crystal & system & functional & remark & rhodium vacancy formation energy [eV] & self-interstitial formation energy E$_f$^SIA of Rh [eV] \\
\hline
grain-boundary self-diffusion of Rh along the Σ5 (310)[001] STGB in fcc Rh & - & r2SCAN & this method missed its lab check & 1.35 & 1.10 \\
Rh self-diffusion along the coincidence interface of Rh(111) with N-terminated TiN(111) & 16:13 surface unit cells, twist angle 13.9°, in-plane strain in TiN of -0.4% and -0.4% & RPBE & the same calculation in r2SCAN missed its lab check; an idealized interface & 0.29 & 3.58 \\